Calculated properties

* a-InZnO (In:Zn = 1:5), Zn atom (bonded to 4 O; 3.63 Å from the defect) at interstitial H (charge -1; as H on metal; nearest metals Zn at 1.6 Å, Zn at 1.7 Å, Zn at 2.4 Å, Zn at 2.5 Å and In at 3.1 Å): HSE06 on r²SCAN geometries (remark: such values missed their lab check; a learned potential made the glass; usually not the lowest form at this charge) ⁶⁷Zn quadrupolar coupling constant C_Q -17.5 MHz